Calculated properties

Compound; Space group; Functional; Result
CuTiO3 (copper titanate); C2/m; r2SCAN+U; lowest zone-centre optical mode frequency 122 cm⁻¹
monoclinic gadolinia; -; r2SCAN meta-GGA; lowest zone-centre optical mode frequency 68 cm⁻¹
Li2Sr2Ca2Ge2Te4Se3; R-3m; r2SCAN+rVV10; "lowest zone-centre optical mode frequency 28 cm⁻¹; maximum zone-center phonon frequency with LO-TO splitting 345 cm⁻¹; average frequency of the IR-active modes 50 cm⁻¹"
NiAs2O4; P4_2/mbc; r2SCAN+U; lowest zone-centre optical mode frequency 57 cm⁻¹
SrW2O6; C2/m; r2SCAN+U; lowest zone-centre optical mode frequency 88 cm⁻¹
Y3SbTe6; C2/m; r2SCAN+rVV10; "lowest zone-centre optical mode frequency 50 cm⁻¹; maximum zone-center phonon frequency with LO-TO splitting 194 cm⁻¹; average frequency of the IR-active modes 87 cm⁻¹"
InGeSiAs; Pmn2_1; r2SCAN+rVV10; "lowest zone-centre optical mode frequency 47 cm⁻¹; maximum zone-center phonon frequency with LO-TO splitting 399 cm⁻¹; Pekar factor 1/ε∞ − 1/ε_0 0.0078"
Li2BeF4 (FLiBe); Cmcm; r2SCAN meta-GGA; "lowest zone-centre optical mode frequency 103 cm⁻¹; highest zone-centre vibrational wavenumber excluding the longitudinal-optical (LO) shift 917 cm⁻¹"
NaCa2GdFe4Ti8O24; Pmm2; r2SCAN+U; lowest zone-centre optical mode frequency 56 cm⁻¹
CoNb2O6 (cobalt niobate); P4_2/mnm; r2SCAN+U; lowest zone-centre optical mode frequency -96 cm⁻¹
CrVO4-type ferric vanadate; -; r2SCAN+U; lowest zone-centre optical mode frequency 155 cm⁻¹
TiV2O6; Pnnm; r2SCAN+U; lowest zone-centre optical mode frequency 26 cm⁻¹
NbWO5; P4/n; r2SCAN+U; lowest zone-centre optical mode frequency 81 cm⁻¹
Gd5Sc3O12; I2_12_12_1; r2SCAN meta-GGA; lowest zone-centre optical mode frequency 90 cm⁻¹
LaGdCuTiO6; P2_1; r2SCAN+U; lowest zone-centre optical mode frequency 72 cm⁻¹
Li7I8; C2/m; r2SCAN+D4; "lowest zone-centre optical mode frequency 13 cm⁻¹; maximum zone-center phonon frequency with LO-TO splitting 283 cm⁻¹; smallest eigenvalue of the total (electronic + ionic) static dielectric tensor 14.13"